{"formula": "polar orthorhombic (Pca21) Hf0.75Zr0.25O2 with Ca on 6.25% of the cation sites and compensating vacancies on 3.12% of the O sites", "case": "stress-free, one quasi-random Hf23Zr7Ca2O62 cell", "xc": "DFT (LDA)", "remark": "not checked against measurements", "Hill bulk modulus [GPa]": 222, "Hill shear modulus [GPa]": 102}